Computed values

PBEsol ΔSCF on r2SCAN+rVV10 geometries run on hydroxylated monoclinic ZrO2(-111), with 4.5 bridging OH per nm², surface Zr atom (bonded to 6 O, and to O of the adsorbate; 1.6 Å below the adsorbate-free surface's top heavy atom) beside intact adsorbed MeCHO, coverage 0.75 per nm² (remark: its lab check passed, but had no case like this; a bond of the surface opens; less sure for a transition metal in a compound) finished: Zr 3d5/2 CLS relative to the substrate component = -0.04 eV